Simulation summary

rev-vdW-DF2 run on H2O adsorbed on Ir(111) already carrying 7.8 Cl adatoms per square nanometre, 1.03 nm² cell (remark: the layer rearranges into a higher form than its reference, and a lower one may exist; the search may have missed a lower arrangement of the layer) finished: net Bader charge on the adsorbate = 0.11 e, work function change on adsorption = -0.28 eV, highest harmonic wavenumber of the adsorbate = 3098 cm-1
rev-vdW-DF2 run on cyclo[CH2CHCHCHCHCH] adsorbed on Si/Ti-terminated C54-TiSi2(131) (axes a < b < c) finished: net Bader charge on the adsorbate = -1.22 e, work function change on adsorption (one adsorbate per 1.11 nm²) = -0.31 eV, highest harmonic wavenumber of the adsorbate = 3090 cm-1
r²SCAN+rVV10 run on Hf(NEtMe)4 adsorbed on α-cristobalite SiO2(101) with 4.9 F per nm², coverage 0.61 per nm², intact finished: net Bader charge on the adsorbate = 0.12 e, vacuum level shift on adsorption = -0.95 eV
rev-vdW-DF2 run on RhF6 adsorbed on Rh(111) precovered with 15.9 Zn per nm², 1.01 nm² cell (remark: it may split as it lands) finished: net Bader charge on the adsorbate = -2.15 e, work function change on adsorption = 2.08 eV, highest harmonic wavenumber of the adsorbate = 605 cm-1
rev-vdW-DF2 run on cyclic CH2CH2CH2CH2CH adsorbed on Al-terminated NiAl(100) finished: net Bader charge on the adsorbate = -0.80 e, work function change on adsorption (one adsorbate per 1.0 nm²) = -0.36 eV, highest harmonic wavenumber of the adsorbate = 2995 cm-1
rev-vdW-DF2 run on HfCp2 adsorbed on Hf/N-terminated HfN(100) finished: net Bader charge on the adsorbate = -0.17 e, work function change on adsorption (one adsorbate per 1.54 nm²) = -0.06 eV, highest harmonic wavenumber of the adsorbate = 3163 cm-1
rev-vdW-DF2 run on SiF3 adsorbed on the Si-terminated HfSi(210) surface (b < c < a) finished: net Bader charge on the adsorbate = -0.79 e, work function change on adsorption (one adsorbate per 1.07 nm²) = 0.55 eV, highest harmonic wavenumber of the adsorbate = 838 cm-1
rev-vdW-DF2 run on atomic Cl adsorbed on Si-terminated tetragonal MoSi2(112) precovered with 1.8 C6H6 per nm², 1.65 nm² cell (remark: an adsorbed state may be short-lived) finished: net Bader charge on the adsorbate = -0.74 e, work function change on adsorption = 0.20 eV, highest harmonic wavenumber of the adsorbate = 279 cm-1
r²SCAN+rVV10 run on InMe3 adsorbed on bare α-Al2O3(1-102), coverage 0.82 per nm², intact finished: net Bader charge on the adsorbate = -0.06 e, vacuum level shift on adsorption = -0.41 eV
r²SCAN+rVV10 run on SiMe3(NHSiMe3) adsorbed on Si0.5Ge0.5(100)-(2×1), with one Cl on each dimer atom, coverage 0.82 per nm², intact (remark: one random arrangement of the alloy) finished: net Bader charge on the adsorbate = 0.02 e, vacuum level shift on adsorption = 0.02 eV
rev-vdW-DF2 run on Cu(iPr-amd) adsorbed on Al-terminated θ-CuAl2(001) precovered with 1.1 iPr-amd per nm², 1.83 nm² cell, iPr-amd: N,N'-diisopropylacetamidinate finished: net Bader charge on the adsorbate = -1.30 e, work function change on adsorption = -0.25 eV, highest harmonic wavenumber of the adsorbate = 3137 cm-1
rev-vdW-DF2 run on adsorbed SiH4 on the Ni-terminated δ-phase Ni2Si(100) slab (lattice parameters b < a < c) with a preadsorbed Si coverage of 13.4 nm⁻², 1.05 nm² cell finished: net Bader charge on the adsorbate = -0.02 e, work function change on adsorption = -0.08 eV, highest harmonic wavenumber of the adsorbate = 2180 cm-1
rev-vdW-DF2 run on HCO adsorbed on Al/Cu-terminated η2-CuAl(001) (axes b < c < a) finished: net Bader charge on the adsorbate = -1.14 e, work function change on adsorption (one adsorbate per 1.23 nm²) = 0.07 eV, highest harmonic wavenumber of the adsorbate = 2862 cm-1
rev-vdW-DF2 run on Ru(CO)4* on CO-precovered Ru(0001), 3.9 CO nm⁻², 1.02 nm² cell (remark: a ligand is bound by another atom than usual; an adsorbed state may be short-lived) finished: net Bader charge on the adsorbate = -1.19 e, work function change on adsorption = 0.22 eV, highest harmonic wavenumber of the adsorbate = 2008 cm-1
rev-vdW-DF2 run on H2 adsorbed on an IrSi(011) slab (axes b < a < c), Si-terminated and precovered with 12.7 H per nm², 1.57 nm² cell finished: net Bader charge on the adsorbate = -0.01 e, work function change on adsorption = -0.01 eV, highest harmonic wavenumber of the adsorbate = 4261 cm-1
r²SCAN+rVV10 run on Zr(NEtMe)4 adsorbed on fluorinated rutile SnO2(110), with 4.7 terminal F and 4.7 bridging F per nm², coverage 0.58 per nm², intact (remark: a lower structure may have been missed; at best metastable, as a reacted form is lower in r2SCAN+rVV10) finished: net Bader charge on the adsorbate = 1.80 e, vacuum level shift on adsorption = -3.65 eV, magnitude of the adsorbate's Hirshfeld spin moment = 1.94 μB